Calculated properties

- CF3COOH adsorbed on bare anatase TiO2(101), coverage 0.86 per nm², intact: ωB97M-V//r²SCAN+rVV10 (remark: not checked against measurements) ΔE_ads (negative means binding) -1.26 eV
- Hf1 Sb1 (Cmcm), relaxed using the r2SCAN functional, a the shortest axis and c the longest: HSE ⟨vF⟩ 3.52 ×10⁵ m/s
- fcc Cu(111) / Al3W-terminated P6322 Al5W(10-10) junction, lower crystal first, 8:1 ratio of surface cells, max. strain 1.9%, 8° between close-packed directions of adjacent crystals: GGA-PBEsol (remark: the same calculation in r2SCAN missed its lab check; an idealized interface) work of adhesion between the lower Cu and the upper Al5W 3.07 J/m²
- bare (111) face of copper, inhibitor layer of pyrrole (bound by pyrrole → C4H4N* + ½ H2), slab cell with a surface area of 1.48 nm²: rev-vdW-DF2//r²SCAN+rVV10 (remark: r2SCAN+rVV10 missed its lab check on layers' densities and losses) reaction energy per additional molecule on increasing the coverage from 0 to 0.7 nm⁻² -0.14 eV, reaction energy per additional molecule on increasing the coverage from 0.7 to 1.3 nm⁻² -0.13 eV, reaction energy per additional molecule on increasing the coverage from 1.3 to 2 nm⁻² -0.12 eV, reaction energy per additional molecule on increasing the coverage from 2 to 2.7 nm⁻² -0.03 eV, reaction energy per additional molecule on increasing the coverage from 2.7 to 3.4 nm⁻² -0.12 eV
- gas-phase reaction InCl2(acac) → InCl(acac) + Cl, acac: acetylacetonato: ωB97M(2)//PBE0-D3(BJ) (remark: not checked against measurements) bond dissociation enthalpy at 298 K 389.4 kJ mol⁻¹
- non-crystalline In–Ga–Zn oxide with [In]:[Ga]:[Zn] = 5:1:3, In atom (bonded to 5 O; 3.90 Å from the defect) at an O vacancy (charge +2; the missing O was bonded to 2 In and 1 Zn; nearest metals Zn at 2.2 Å, In at 2.3 Å, In at 2.7 Å, Zn at 3.2 Å and In at 3.3 Å): r²SCAN (remark: such values missed their lab check, which had only other elements; a learned potential made the glass) QCC C_Q for In-115 -167 MHz, asymmetry parameter η of the electric field gradient tensor 0.58
- Al1 Ir1 (Pm-3m), off-center H on Al's site: LAK + defect scattering theory (remark: not checked against measurements; may not be converged with the cell's size; spin-orbit coupling would change it) Δρ0/c in the dilute limit 5.61 μΩ cm per at.%
- polar orthorhombic (Pca21) ZrO2 with Sc on 12.5% of the cation sites and F on 6.25% of the anion sites, stress-free, one quasi-random Zr28Sc4O60F4 cell, single domain, axis 1 the long one and 3 along the polarization as counted from fluorite: r²SCAN+rVV10 (remark: not checked against measurements) d33 piezoelectric coefficient -1.9 pm/V, d31 piezoelectric coefficient -2.3 pm/V, d32 piezoelectric coefficient -3.0 pm/V, d15 piezoelectric coefficient -3.2 pm/V, d24 piezoelectric coefficient 7.2 pm/V, thin-film piezoelectric coefficient d33,f along c, substrate-clamped -3.60 pm/V
- NH2/NH-terminated β-Si3N4(0001) with 6.0 NH2 nm⁻² and 6.0 NH nm⁻², N atom (in C4H14N3Zr; bonded to 2 H and Zr; accepting an H bond from N) of the adsorbed product of the step N-Zr(NMe2)3* + NH3 → N-Zr(NH2)(NMe2)2* + HNMe2 (earlier: Zr(NMe2)4 binds at N-H and loses NMe2 as HNMe2), adsorbed at an areal density of 0.67/nm²: PBEsol ΔSCF on r²SCAN+rVV10 geometries (remark: its lab check passed, but had no case like this; the product may have lower forms) N 1s core ionization energy (relative to the vacuum level of the surface with no adsorbate, calibrated using one experimental peak) 401.13 eV, N 1s binding energy shift relative to the substrate peak 0.58 eV
- vapor-phase GaCl(NH2) splitting into neutral GaCl and NH2 fragments: r²SCAN-D4//ωB97X-D3(BJ) (remark: not checked against measurements) BDE at 0 K 1.41 eV
- N on O's site in amorphous In-Ga oxide (In:Ga = 2:1), at an O site originally bonded to Ga at 1.85 Å, Ga at 1.87 Å, In at 2.30 Å: HSE06 (relaxed in HSE06) (remark: a learned potential made the glass; not checked against measurements, and a related check on crystals missed; one site in one model; may include the glass's own relaxation; the glass itself moved as HSE06 relaxed it) effective electron–electron correlation energy U 0.34 eV
- low-cristobalite SiO2(101) (single-silanol coverage: 4.9 nm⁻²), band of the C-H stretch of CH bonded to two C and Hf (5 modes per cell) at the reacting site before the step O-Hf(C5H5)(NMe2)2* → O-HfH(C5H5)(NMe2)* + MeN=CH2 (earlier: HfCp(NMe2)3 binds at O-H and loses NMe2 as HNMe2), A_cell = 1.6 nm²: rev-vdW-DF2 (remark: such values missed their lab check in r2SCAN+rVV10) intensity-weighted ⟨ν̃_harm⟩ 3145 1/cm
- bare Ru(0001) versus amorphous TiO2 with 4.1 OH per nm², initial uptake of tricarbonyl(trimethylenemethane)ruthenium after the inhibitor 3-hexyne (100 Pa; a full layer wherever it stays), precursor at 10 Pa: transition-state theory on optB88-vdW//r²SCAN+rVV10 (no better than guessing on published processes) (remark: r2SCAN+rVV10 missed its lab check on sticking probabilities; first steps on ideal surfaces, not a film's selectivity; one patch of a glass that a learned potential made; the limits are for a further step that takes 1 s or no time; this approach missed its lab check on selectivity; uptake on Ru(0001) is rough; uptake on TiO2 is rough) lower bound on the uptake rate on Ru(0001) relative to that on TiO2 at 350 °C, as log10 -10.4, upper limit of log10 of the uptake rate on Ru(0001) over that on TiO2 at 350 °C -8.4
- non-crystalline In–Ga–Zn oxide with [In]:[Ga]:[Zn] = 5:1:6, O atom (bonded to 1 In and 3 Zn; 2.80 Å from the defect) at an O vacancy holding two H (charge 0; as two H on metals; the missing O was bonded to 1 In and 3 Zn; nearest metals Zn at 1.9 Å, Zn at 1.9 Å, In at 2.1 Å, Zn at 2.2 Å and In at 3.6 Å): HSE06 on r²SCAN geometries (remark: such values missed their lab check; a learned potential made the glass) ¹⁷O quadrupolar coupling constant C_Q 2.35 MHz
- non-crystalline In–Ga–Zn oxide with [In]:[Ga]:[Zn] = 2:1:1, O atom (bonded to 2 In and 1 Ga at 1.94 to 2.22 Å), pristine, quenched model 6: r²SCAN (remark: such values missed their lab check; a learned potential made the glass) ¹⁷O quadrupolar coupling constant C_Q 2.92 MHz, asymmetry parameter η of the electric field gradient tensor 0.76
- m-zirconium oxide, substitutional Rh on the Zr site (RhZr), charge-state-specific ground-state geometry: HSE (remark: not checked against measurements) formation energy change ΔE_form at the VBM for defect charge -3 and a -1.5% hydrostatic change in cell volume 133 meV, formation energy change ΔE_form at the VBM for defect charge -3 and a +1.5% hydrostatic change in cell volume -111 meV, E_form(ε_biax = -2%) − E_form(ε_biax = 0), (001) plane, q = -3, EF = EV 726 meV, E_form(ε_biax = +2%) − E_form(ε_biax = 0), (001) plane, q = -3, EF = EV -520 meV, ΔE^f (q = -3, EF = Ev, σ ∥ [100], ε = -1%) 128 meV, ΔE^f (q = -3, EF = Ev, σ ∥ [100], ε = +1%) -139 meV
- elemental silicon, Au on a lattice site (AuSi), charge +1, spin 1, about Cs symmetry, nucleus: Si with 4 Si at 2.35 to 2.36 Å, 5.91 Å from the atom with the most spin, mean of 3 alike: HSE (remark: the ground state is unsure; the isotropic part lacks core polarization) isotropic part of the ²⁹Si hyperfine tensor -7.94 MHz, ²⁹Si anisotropic hyperfine parameter b (with A∥ = a + 2b) -2.31 MHz
- vanadium disilicide (P6_222), antisite disorder, LRO parameter 0.76, ordered = 1, random = 0, no phonons, orientation-averaged: LDA + Kubo-Greenwood on PBEsol geometries (remark: not checked against measurements; the host has few or slow carriers, so it may be off severalfold) residual resistivity ρ0 206 micro-ohm cm
- osmium (P6_3/mmc), free-standing 3.09 nm thick (10-10) film, 26 atomic layers, both surfaces Os-terminated and cleaved 0.79 Å above the next layer, T = 300 K, transport along [0001]: r²SCAN (remark: not checked against measurements; magnetic here, unlike the bulk, perhaps spuriously; functionals differ widely on its moments) G_ball/W 41.2 G₀/nm, G_ballistic/A 1.03 ×10¹⁵ S/m², area-normalized ballistic conductance relative to bulk 0.719, relative conductivity σ/σ_bulk (constant-τ approximation, same τ for both) 0.549, majority-spin ballistic conductance fraction G_maj/(G_maj + G_min) 51 %
- bare (0001) face of ruthenium, NH3 adsorbed on a full inhibitor layer of (dimethylamino)trimethylsilane (bound by SiMe3(NMe2) → SiC5H14N* + ½ H2; 1.9 per nm²), slab cell with a surface area of 1.57 nm²: rev-vdW-DF2//r²SCAN+rVV10 (remark: r2SCAN+rVV10 missed its lab check on layers' densities and losses) adsorption energy for molecular (undissociated) adsorption, negative if favorable -0.67 eV
- gas-phase reaction BMe2(SiH3) → BMe(SiH3) + Me: ωB97M(2)//PBE0-D3(BJ) (remark: not checked against measurements) bond dissociation enthalpy at 298 K 423.4 kJ mol⁻¹
- parallel bilayer of WS2 with its upper layer shifted 5/12 of the cell's long diagonal from AbA AbA stacking, at -1% biaxial strain, sites lettered from the bottom, anions in capitals, AbA BcB is at 1/3: r²SCAN+rVV10 (remark: not checked against measurements) relative energy with respect to AbA BcB stacking 7.54 meV per unit cell, vertical separation between the closest atomic planes of neighboring layers 3.206 Å, potential step ΔV (upper minus lower vacuum) -31.9 mV
- dissociation step *Mo(CH2CHCH2)(CO) → *Mo(CH2CHCH2) + *CO on the (321) facet of Mo: RPBE//rev-vdW-DF2 (remark: this method puts whole depositions too far uphill) energy of reaction with all species adsorbed separately 0.31 eV
- gas-phase dissociative electron attachment e⁻ + IrCp(CO)(CNMe) → IrCp(CO) + CNMe⁻ (as loosely held pieces), CNMe: methyl isocyanide: PBE0-D3(BJ)//ωB97X-D3(BJ) (remark: not checked against measurements; a ground state's spin is unsure) 0 K thermochemical limit for the reaction 3.43 eV